Simulation summary

r2SCAN meta-GGA predicts that a-Hf–La–Sr–O (20.9 at.% Hf, 9 at.% La, 7.5 at.% Sr and 62.7 at.% O) (remark: a learned potential made the glass) has a static dielectric constant of 19.0.
r2SCAN meta-GGA predicts that a-Si–Y–B–O–N (22.3 at.% Si, 16.3 at.% Y, 2 at.% B, 33.8 at.% O and 25.5 at.% N) (remark: a learned potential made the glass) has a static dielectric constant of 12.8.
r2SCAN meta-GGA predicts that a-Ge–Zr–Ti–O (26.3 at.% Ge, 4 at.% Zr, 3 at.% Ti and 66.7 at.% O) (remark: a learned potential made the glass) has a static dielectric constant of 7.45.
r2SCAN meta-GGA predicts that a-Si–B–O–N (27.4 at.% Si, 14.1 at.% B, 24 at.% O and 34.6 at.% N) (remark: a learned potential made the glass) has a static dielectric constant of 6.28.
r2SCAN meta-GGA predicts that a-BN (atomic ratio B:N = 59:41, 3.486 g/cc) (remark: a learned potential made the glass) has a static dielectric constant of 10.5.
r2SCAN meta-GGA predicts that a-Hf–Te–O (5.7 at.% Hf, 27.7 at.% Te and 66.7 at.% O) (remark: a learned potential made the glass) has a static dielectric constant of 21.1.
r2SCAN meta-GGA predicts that a-Ta–Hf–Si–O (23 at.% Ta, 5 at.% Hf, 1.5 at.% Si and 70.5 at.% O) (remark: a learned potential made the glass) has a static dielectric constant of 19.5.
r2SCAN meta-GGA predicts that a-Si–Zr–Al–O (20.2 at.% Si, 8.2 at.% Zr, 5.8 at.% Al and 65.7 at.% O) (remark: a learned potential made the glass) has a static dielectric constant of 7.01.
r2SCAN meta-GGA predicts that a-Y–Nb–La–Al–O (18.4 at.% Y, 8.1 at.% Nb, 5.9 at.% La, 4.4 at.% Al and 63.2 at.% O) (remark: a learned potential made the glass) has a static dielectric constant of 21.4.
r2SCAN meta-GGA gives amorphous In54Sn24Zn14Si8 oxide (remark: a learned potential made the glass) a static dielectric constant of 15.3.
r2SCAN meta-GGA predicts that a-Hf–Zr–O (27 at.% Hf, 6.3 at.% Zr and 66.7 at.% O) (remark: a learned potential made the glass) has a static dielectric constant of 20.5.
r2SCAN meta-GGA predicts that amorphous Hf40Ba36Ti24 oxide (remark: a learned potential made the glass) has a static dielectric constant of 17.1.
r2SCAN meta-GGA predicts that a-SiC:H (49 at.% Si, 37 at.% C and 14 at.% H, 2.248 g/cc) (remark: a learned potential made the glass) has a static dielectric constant of 11.1.
r2SCAN meta-GGA predicts that amorphous Ta64Si36 oxide (remark: a learned potential made the glass) has a static dielectric constant of 10.5.
r2SCAN meta-GGA gives a-Si–Zn–O (26.2 at.% Si, 10.7 at.% Zn and 63.1 at.% O) (remark: a learned potential made the glass) a static dielectric constant of 5.32.
r2SCAN meta-GGA predicts that a-Si–Al–O–N (27.7 at.% Si, 14.2 at.% Al, 20.9 at.% O and 37.2 at.% N) (remark: a learned potential made the glass) has a static dielectric constant of 8.35.
r2SCAN meta-GGA predicts that a-In–Sn–O (25.6 at.% In, 12 at.% Sn and 62.4 at.% O) (remark: a learned potential made the glass) has a static dielectric constant of 15.2.
r2SCAN meta-GGA predicts that a-Hf–Ti–Al–O (17 at.% Hf, 10 at.% Ti, 7.6 at.% Al and 65.4 at.% O) (remark: a learned potential made the glass) has a static dielectric constant of 19.9.
r2SCAN meta-GGA predicts that amorphous Sn72Ga18In10 oxide (remark: a learned potential made the glass) has a static dielectric constant of 14.6.
r2SCAN meta-GGA gives amorphous Si59Y24Al17 oxide (remark: a learned potential made the glass) a static dielectric constant of 7.17.
r2SCAN meta-GGA gives amorphous Si63Al15Sr12Li10 oxide (remark: a learned potential made the glass) a static dielectric constant of 5.80.
r2SCAN meta-GGA gives amorphous Sb40Se48Te12 (remark: a learned potential made the glass) a static dielectric constant of 36.0.
r2SCAN meta-GGA predicts that a-GePTeS (atomic ratio Ge:P:Te:S = 20:14:59:7) (remark: a learned potential made the glass) has a static dielectric constant of 23.9.
r2SCAN meta-GGA gives amorphous Si27Te73 oxide (remark: a learned potential made the glass) a static dielectric constant of 15.0.